formula  space group  functional  result
NaAu2  Fd-3m  PBE  crystal density 11.08 g/cm3; energy above the convex hull of competing phases -72 meV atom⁻¹; atomization energy per atom 2.76 eV atom⁻¹; density of states at the Fermi level 0.26 per eV per atom
strontium metatantalate  P63/mcm, No. 193  r2SCAN  crystal density 6.94 g/cm3; atomization energy per atom 7.12 eV atom⁻¹